{"compound": "tetragonal Mg4SeTe3", "space_group": "#115", "method": "PBEsol", "lattice constant a [Å]": 4.482, "lattice parameter c [Å]": 12.52, "ρ_calc [g cm⁻³]": 3.692, "nearest-neighbor distance averaged over all atoms [Å]": 2.714, "shortest Se–X distance (X in the first shell) [Å]": 2.613, "largest Se–ligand distance in the first coordination shell [Å]": 2.613}
{"compound": "orthorhombic SrV2Ru2O9", "space_group": "#36", "method": "PBE+U", "lattice constant a [Å]": 23.36, "unit-cell edge length b [Å]": 5.448, "lattice parameter c [Å]": 5.479}